Simulation summary

silicon dangling bond back-bonded to three silicon atoms near the interface of Si2N2O with Si(001), 1.0 Å into the Si from interface 2, total charge +1, reaction: Si-H → bare Si + H in a nearby bond; r2SCAN meta-GGA (remark: one path at one site in one model; the products have a lower arrangement; the same calculation in HSE06 missed its lab check); energy of the final state relative to the neutral passivated site alone and a hole at the valence edge of Si: 1.82 eV
an N dangling bond (backed by two Si) near the interface of Si3N4 on Si(001), 0.1 Å into the Si from interface 2, total charge +1, reaction: N-H → bare N + H in a nearby bond; HSE06 hybrid DFT (remark: one path at one site in one model; the products have a lower arrangement; not checked against measurements); energy of the final state relative to the neutral passivated site alone and a hole at the valence edge of Si: 2.51 eV